crystal & system & functional & remark & E_a (forward, from the last local minimum before the TS) [eV] & reverse activation barrier from the local minimum immediately after the transition state [eV] \\
\hline
reaction NH* + O* → OH* + N* on NiSi(111) & - & non-spin-polarized r²SCAN+rVV10//rev-vdW-DF2 in VASP & the same calculation in rev-vdW-DF2 missed its lab check; these minima needn't be the lowest & 0.117 & 0.301 \\
the reaction SiHOC(CH3)(CHC(CH3)(O))* → acac* + SiH* on Ru(10-11) & acac: acetylacetonate & non-spin-polarized r²SCAN+rVV10//rev-vdW-DF2 & the same calculation in rev-vdW-DF2 missed its lab check; these minima needn't be the lowest & 0.079 & 0.261 \\
reaction PF* → F* + P* on CoAl(110) & - & non-spin-polarized r²SCAN+rVV10//rev-vdW-DF2 & the same calculation in rev-vdW-DF2 missed its lab check; these minima needn't be the lowest & 0.340 & 0.753 \\
reaction Al(C2H5)F2* → Al(C2H5)F* + F* on γ-TiAl(110) & - & non-spin-polarized r²SCAN+rVV10//rev-vdW-DF2 in VASP & the same calculation in rev-vdW-DF2 missed its lab check; these minima needn't be the lowest & 0.718 & 0.196 \\